{"formula": "tetragonal K₂GeCl₆", "sg": "I4/m, tetragonal", "xc": "DFT (PBEsol)", "static dielectric constant": 8}
{"formula": "Zr2CAs", "sg": "P63/mmc", "xc": "DFT (r2SCAN)", "intrinsic resistivity at 300 K [μΩ-cm]": 42}